First-principles data

r2SCAN meta-GGA predicts that F_O in a-InGaZnO4 (cooling rate 270 K/ps) (site average, EF at the conduction-band edge, referenced to ½F2 and ½O2) (remark: a learned potential made the glass; not checked against measurements; some of its traps are shallow in r2SCAN, and may ionise in a larger cell) has a defect formation energy, q = -1 of 0.59 eV. r²SCAN+rVV10//rev-vdW-DF2 predicts that adsorbed cyclo-C(CH2CH3)CH2CHCHCHCH on the (110) surface of molybdenum (remark: the same calculation in rev-vdW-DF2 missed its lab check) has an E_f (vs. CH4(g), H2(g)) of 5.81 eV. optB88-vdW//rev-vdW-DF2 predicts that adsorbed cyclo-C(CH3)N(CH3)SiN(CH3) on the (10-11) surface of ruthenium (remark: the same calculation in rev-vdW-DF2 missed its lab check) has a reaction energy of formation from gaseous CH4, NH3, SiH4 and H2 of 1.14 eV. rev-vdW-DF2 gives CF3CO adsorbed on Ir(211) (remark: this method missed its lab check) a reaction energy of formation from gaseous H2O, CH4, HF and H2 of 3.12 eV. rev-vdW-DF2 gives BC adsorbed on Rh(211) (remark: this method missed its lab check) an E_form (ref. BH3(g), CH4(g), H2(g)) of -0.43 eV. optB88-vdW//rev-vdW-DF2 gives atomic O adsorbed on Mo/Si-terminated tetragonal MoSi2(110) (remark: the same calculation in rev-vdW-DF2 missed its lab check) an E_f (vs. H2O(g), H2(g)) of -1.10 eV. HISS gives V_O near the a-ZrO2/a-Al2O3 interface (at a depth of 1.1 Å in amorphous Al2O3 from interface 2, with 2 Al and 1 Zr nearest neighbors, EF = E_VBM of a-ZrO2, relative to molecular O2) (remark: one site in one model; not checked against measurements) a formation energy (q = +1) of 2.18 eV and a formation energy (q = 0) of 6.52 eV. r²SCAN+rVV10//rev-vdW-DF2 gives CH3CH2CH2 adsorbed on the silicon-terminated (021) face of the C49 polymorph of TiSi2 (a axis shortest, b axis longest) (remark: the same calculation in rev-vdW-DF2 missed its lab check) an E_f (vs. CH4(g), H2(g)) of 1.05 eV. optB88-vdW//rev-vdW-DF2 predicts that Al(CH3)2 adsorbed on the mixed aluminum/scandium-terminated (111) face of Al3Sc already carrying 16.4 aluminum adatoms per square nanometer (surface cell area 1.16 nm²) (remark: the same calculation in rev-vdW-DF2 missed its lab check on clean surfaces; the surface itself rearranges; the layer rearranges into a lower form than its reference; an adsorbed state may be short-lived) has a formation energy, ΔE_form, using solid Al, CH4 gas and H2 gas as references of 0.62 eV and a weakening of adsorption relative to the clean surface (positive if weaker) of 0.47 eV. DD-PBE0 predicts that the N-for-O substitution in amorphous In-Ga oxide with 2 In to every 1 Ga (site: O, original coordination: 2 Ga (1.92, 1.94 Å) + 1 In (2.06 Å), Fermi level: CBM, reference states: ½N2 and ½O2) (remark: a learned potential made the glass; not checked against measurements, and a related check on crystals missed; one site in one model) has a defect formation energy, q = +1 of 4.39 eV and a defect formation energy, q = -1 of 3.68 eV. RPBE//rev-vdW-DF2 gives adsorbed W(OH)F4 on W(110) (remark: the same calculation in rev-vdW-DF2 missed its lab check) an E_form using solid W and HF, H2O and H2 gases as references of -3.30 eV. r²SCAN+rVV10//rev-vdW-DF2 gives Mo((CH3)3CN)2(HN(CH3)2)(N(CH3)2)(NH2) adsorbed on Mo/N-terminated β-Mo2N(001) (remark: the same calculation in rev-vdW-DF2 missed its lab check; some starts fell apart, so it may be short-lived) an E_form using solid Mo and CH4, NH3 and H2 gases as references of 5.35 eV.